Calculated properties

At the PET-OMAD-S (machine-learned potential) level, a two-dimensional (2D) nanosheet of ordered WS1.5Se0.5 (biaxial strain ε_∥ = +2%) shows a total energy per atom referenced to zero strain of 12.42 meV/atom and a mean normal membrane stress (tension positive) of 3.324 N/m.

At the PET-OMAD-S (machine-learned potential) level, GeSi3O8 (C2) (-2.4% biaxial strain in the (001) plane) shows a total energy per atom referenced to zero strain of 2.659 meV/atom and a mean biaxial stress (tension positive) of -1.274 GPa.

At the rev-vdW-DF2 level, Sn2Ge2SeTe3 (Pm, No. 6) (-2.25% uniaxial deformation along [100], cell otherwise fixed) shows a total energy per atom referenced to zero strain of 1.783 meV/atom and a uniaxial normal stress (compression negative) of -0.858 GPa.

According to SevenNet-l3i5 (machine-learned potential), Ti2TaBa3O9 (Cmmm, No. 65) (-0.5% [001] uniaxial strain) has a total energy per atom referenced to zero strain of 0.246 meV/atom and a uniaxial normal stress (compression negative) of -1.143 GPa.

At the PBE+D3(BJ) level, Te-I (+1.5% [11-20] uniaxial strain) shows a total energy per atom referenced to zero strain of 0.707 meV/atom and a uniaxial normal stress (compression negative) of 0.461 GPa.

At the DFT (LDA) level, Ga2BAs3 (Imm2, No. 44) (-1% (010) biaxial strain) shows a total energy per atom referenced to zero strain of 2.387 meV/atom and a mean biaxial stress (tension positive) of -2.054 GPa.

According to MACE-MPA-0 (machine-learned potential), WMoZrHf3N6 (R3, No. 146) (+2.4% (0001) biaxial strain) has a total energy per atom referenced to zero strain of 14.38 meV/atom and a mean biaxial stress (tension positive) of 8.031 GPa.

According to SevenNet-0 (machine-learned potential), InAl2Sc3N6 (C2/m, No. 12) (+1.5% (001) biaxial strain) has a total energy per atom referenced to zero strain of 5.917 meV/atom and a mean biaxial stress (tension positive) of 5.607 GPa.

According to MACE-MPA-0+D3(BJ) (machine-learned potential), Zn4GeSiO8 (I-4) (+2% uniaxial strain along [110], other dimensions held) has a total energy per atom referenced to zero strain of 2.634 meV/atom and a uniaxial normal stress (compression negative) of 3.541 GPa.

At the PBEsol+D3 level, ordered Sn0.5Si0.5C (R3m, No. 160) (+2.4% (0001) biaxial strain) shows a total energy per atom referenced to zero strain of 18.34 meV/atom and a mean biaxial stress (tension positive) of 8.883 GPa.

According to DFT-PBEsol, CuTi (P-6m2, No. 187) (-1.6% (0001) biaxial strain) (remark: doubtful) has a total energy per atom referenced to zero strain of 5.632 meV/atom.

According to PET-MAD-S 1.6 (machine-learned potential), In3GaN4 (C2/m) (+0.8% biaxial strain in the (001) plane) has a total energy per atom referenced to zero strain of 1.641 meV/atom and a mean biaxial stress (tension positive) of 2.717 GPa.

According to r²SCAN+rVV10, BN (P-6m2, No. 187) (+3% (0001) biaxial strain) has a total energy per atom referenced to zero strain of 51.29 meV/atom and a mean biaxial stress (tension positive) of 29.65 GPa.

At the PBE+D3(BJ) level, HfCl4 (P2/c, No. 13) (+1% uniaxial deformation along [001], cell otherwise fixed) shows a total energy per atom referenced to zero strain of -0.158 meV/atom and a uniaxial normal stress (compression negative) of 0.393 GPa.

According to PET-OMat-S (machine-learned potential), Ruddlesden–Popper Nb2SrLi2O7 (I4/mmm, No. 139) ((001) plane strained biaxially by +2%, remaining dimensions unchanged) has a total energy per atom referenced to zero strain of 11.30 meV/atom and a mean biaxial stress (tension positive) of 6.979 GPa.

According to PET-OMat-S (machine-learned potential), NiPdPtFe (Cmmm, No. 65) (-0.75% (001) biaxial strain) has a total energy per atom referenced to zero strain of 1.508 meV/atom and a mean biaxial stress (tension positive) of -2.348 GPa.

At the DFT-PBEsol level, Co4Fe (C2/m, No. 12) (+3% [100] uniaxial strain) (remark: doubtful) shows a total energy per atom referenced to zero strain of 9.357 meV/atom.

According to rigid-ion Morse (force field), ordered Sn0.5Ge0.5O2 (I41md, No. 109) (-1.5% (001) biaxial strain) has a total energy per atom referenced to zero strain of 6.958 meV/atom and a mean biaxial stress (tension positive) of -7.150 GPa.

According to SevenNet-0 (machine-learned potential), YZnGaO4 (R3m) (+1.6% biaxial strain in the (10-10) plane) has a total energy per atom referenced to zero strain of 3.990 meV/atom and a mean biaxial stress (tension positive) of 3.115 GPa.

At the MACE-MPA-0+D3(BJ) (machine-learned potential) level, Ga7InPAs7 (Cm, No. 8) (+1% (001) biaxial strain) shows a total energy per atom referenced to zero strain of 1.769 meV/atom and a mean biaxial stress (tension positive) of 1.197 GPa.

According to DFT-r2SCAN, β-K2CO3 (+1.5% uniaxial deformation along [010], cell otherwise fixed) has a total energy per atom referenced to zero strain of 0.563 meV/atom and a uniaxial normal stress (compression negative) of 1.133 GPa.

At the DFT-PBEsol level, K2As2SnS6 (P-3) (+1.5% uniaxial strain along [11-20]) shows a total energy per atom referenced to zero strain of 0.873 meV/atom and a uniaxial normal stress (compression negative) of 0.811 GPa.

According to MACE-MPA-0 (machine-learned potential), Ni6PtFe (P4/mmm, No. 123) (+3% [110] uniaxial strain) has a total energy per atom referenced to zero strain of 7.474 meV/atom and a uniaxial normal stress (compression negative) of 6.416 GPa.

According to DFT-PBE, In2Ga2AlSb5 (Imm2) (-3% biaxial strain in the (001) plane) (remark: doubtful) has a total energy per atom referenced to zero strain of 13.22 meV/atom.